First-principles data

Task: estimate the r2SCAN with half a core hole result for an O atom (neighbours Ga at 1.86 Å (which has 4 O), Ga at 1.95 Å (4 O), In at 2.05 Å (5 O)) in low-density amorphous InGaZnO4 (4.75 g/cm³) (defect-free, quenched sample 1, 1 eV broadening, energy scale calibrated to ZnO's measured peak) (remark: not checked against measurements; a learned potential made the glass).
Answer: O K-edge absorption intensity at the top of peak 1 of 2 (as a cross section) 1.18 Mb and X-ray absorption cross-section σ at the 2nd of 2 O K-edge peaks 1.11 Mb